{"formula": "FePtB", "sg": "Ima2", "xc": "MACE-MPA-0 (machine-learned potential)", "lowest zone-centre optic mode frequency (negative when imaginary) [cm⁻¹]": -110.6}
{"formula": "Li2TaNbO6", "sg": "R3", "case": "-2% biaxial strain in the (0001) plane", "xc": "PBE", "lattice parameter a [Å]": 5.085, "unit cell dimension c [Å]": 14.13, "calculated density [g/cm³]": 6.042, "average nearest-neighbor distance [Å]": 1.924, "shortest Ta nearest-neighbour distance [Å]": 1.906, "distance from Ta to its farthest first-shell neighbor [Å]": 2.110}
{"formula": "hexagonal Ge₂Bi₂Te₅", "sg": "P3̄m1", "case": "-1.5% biaxial strain in the (0001) plane", "xc": "rev-vdW-DF2", "volume per atom [A^3/atom]": 30.8}
{"formula": "HgZnSe₂", "sg": "P4̄m2", "xc": "r2SCAN+D3(BJ)", "calculated density [g/cm³]": 6.888, "average nearest-neighbor distance [Å]": 2.506, "lattice parameter a [Å]": 4.136, "unit cell dimension c [Å]": 5.975, "shortest distance between mercury and a neighbouring atom [Å]": 2.651}
{"formula": "ZnSiO₃", "sg": "R32", "case": "+2% biaxial strain in the (0001) plane", "xc": "PBE", "out-of-plane strain normal to (0001) [%]": -0.910}
{"formula": "SnGe", "sg": "R3m", "case": "+3% biaxial strain in the (0001) plane", "xc": "MACE-MPA-0 (machine-learned potential)", "volume per atom [A^3/atom]": 30.6}
{"formula": "B2 YRh", "sg": "Pm-3m", "xc": "LDA (VWN)", "remark": "doubtful", "density of electronic states g(E) within roughly 0.2 eV on either side of the Fermi level [states/eV per atom]": 0.361, "Fermi-surface average of v_F [10⁵ m/s]": 3.632}
{"formula": "cuprite (Cu₂O)", "case": "-1.5% uniaxial strain along [111]", "xc": "HSE06", "theoretical direct gap E_g,dir [eV]": 2.060, "expt.": "unstrained Cu2O (Pn-3m): band gap = 2.0 eV (0 K)"}
{"formula": "MnNiAlO₄", "sg": "Imma", "xc": "PBE+U", "lattice parameter a [Å]": 5.770, "b [Å]": 5.969, "unit cell dimension c [Å]": 8.440}
{"formula": "davemaoite (CaSiO₃)", "sg": "Pm3̄m", "xc": "r2SCAN", "compression modulus [GPa]": 244, "expt.": "bulk modulus = 232 GPa (perovskite, X-ray diffraction compression)"}
{"formula": "Cd₂ZnTe₃", "sg": "Imm2", "case": "+1.5% uniaxial strain along [001]", "xc": "optB86b-vdW", "E_strained − E_unstrained [meV per atom]": 0.548, "uniaxial stress σ (positive in tension) [GPa]": 0.405}
{"formula": "Ca₄Cr₂O₇", "sg": "Cmce", "xc": "PBE+U", "highest spin magnetic moment among all atomic sites [μ_B]": 2.900}
{"formula": "Ta₃SbO₁₀", "sg": "Pm", "xc": "PBE", "volume per atom [A^3/atom]": 14.1}
{"formula": "ZrTiS₃Se", "sg": "P3m1", "xc": "rev-vdW-DF2", "volume per atom [A^3/atom]": 21.2}
{"formula": "Mg₄Zn₃O₇", "sg": "R3̄m", "xc": "SevenNet-l3i5 (machine-learned potential)", "remark": "without LO-TO splitting", "ω_max(Γ) [cm⁻¹]": 602}
{"formula": "Ba₄As₃", "sg": "I4̄3d", "xc": "r2SCAN", "remark": "doubtful", "density of electronic states g(E) within roughly 0.4 eV on either side of the Fermi level [states/eV per atom]": 0.675}
{"formula": "GeSiO₄", "sg": "Cmmm", "xc": "MACE-MPA-0+D3(BJ) (machine-learned potential)", "lowest zone-centre optic mode frequency (negative when imaginary) [cm⁻¹]": 187.1}
{"formula": "TiWO5", "sg": "I4mm", "xc": "revTPSS", "theoretical bandgap energy [eV]": 0.78}
{"formula": "Ba₄Sc₂Fe₂O₉", "sg": "Fmmm", "xc": "r2SCAN", "highest spin magnetic moment among all atomic sites [μ_B]": 3.440}
{"formula": "Sr3ReH7", "sg": "P63/mmc", "case": "+3% uniaxial strain along [0001], other dimensions held", "xc": "PBEsol", "average nearest-neighbor distance [Å]": 2.059, "shortest H nearest-neighbour distance [Å]": 1.796, "distance from H to its farthest first-shell neighbor [Å]": 2.475}
{"formula": "SnSi₃O₈", "sg": "C2", "xc": "PBE", "formation energy from the elements [eV/atom]": -2.31}
{"formula": "Mg₂ZnO₃", "sg": "P3̄m1", "case": "-1% biaxial strain in the (0001) plane", "xc": "WC", "theoretical bandgap energy [eV]": 3.40}
{"formula": "Hf₂Nb₂Mo₂C₅", "sg": "Cm", "case": "+0.8% biaxial strain in the (001) plane", "xc": "r2SCAN", "lattice parameter a [Å]": 5.587, "b [Å]": 9.459, "unit cell dimension c [Å]": 5.519, "calculated density [g/cm³]": 9.669, "average nearest-neighbor distance [Å]": 2.124, "shortest Nb nearest-neighbour distance [Å]": 2.103}
{"formula": "wurtzite MgSe", "sg": "P63mc", "xc": "PET-OMAD-S (machine-learned potential)", "volume per atom [A^3/atom]": 26.1}